Formula, Space group, Case, Functional, Remark, Result
amorphous In-Zn mixed oxide with a molar In-to-Zn ratio of 5:1, -, "O atom (neighbours In at 2.16 Å (which has 5 O), In at 2.21 Å (6 O), In at 2.27 Å (6 O), In at 2.29 Å (6 O)), defect-free, quenched sample 4, 1 eV broadening, energy scale calibrated to ZnO's measured peak", LAK with a full core hole on r2SCAN geometries, not checked against measurements; a learned potential made the glass, X-ray absorption cross-section σ at O K-edge peak 1 of 2 1.09 Mb; O K-edge absorption cross section at the 2nd of 2 peaks 0.69 Mb
the reaction SiBr3I* → SiBr3* + I* on Mo/Si-terminated tetragonal MoSi2(110), -, -, r2SCAN+rVV10//rev-vdW-DF2, "the same calculation in rev-vdW-DF2 missed its lab check; the barrier may be too low, as DFT didn't follow the whole path", activation energy (E_a) relative to the adsorbed reactant state 0.30 eV; transition-state energy relative to the gas-phase reactant -2.29 eV
a free-standing (001) film of 6 cation layers cut from monoclinic (P21/c) ZrO2, -, "2×1 cell, bare, doped with 1 Si for Zr per 54 Å² cell, dopants in the outermost cation layer", r2SCAN+rVV10, not checked against measurements; the k-mesh can miss a band edge, ionization energy of the surface near the dopants 7.87 eV; ionization energy (IE) on the side opposite the dopants 8.11 eV; electron affinity (EA) at the face closest to the dopants 3.61 eV; surface electron affinity on the side of the slab furthest from the dopant atoms 3.85 eV; theoretical band gap (counting any surface states) 4.26 eV
cubic CoAl (cobalt aluminide), Pm-3m, "randomly distributed O interstitials, 11.8 per 100 lattice sites, begun with parallel moments", GGA-PBEsol, the interstitials may not be on their most stable site; not fully relaxed, closest O···O contact 2.33 Å; shortest O–Al distance 1.76 Å; shortest O–Co distance 1.84 Å; closest Al···Al contact 2.62 Å; shortest Al–Co distance 2.21 Å; closest Co···Co contact 2.30 Å